{"formula": "glassy InGaZnO₄", "case": "Ga atom (bonded to 4 O; 3.88 Å from the defect) at an O vacancy holding two H (charge +2; as one H on metal and a hydroxyl; the missing O was bonded to 3 In and 1 Zn; nearest metals In at 2.0 Å, In at 2.3 Å, In at 2.4 Å, Zn at 2.4 Å and Zn at 3.0 Å)", "xc": "LAK on r2SCAN geometries", "remark": "such values missed their lab check; a learned potential made the glass", "⁷¹Ga C_Q [MHz]": -9.4}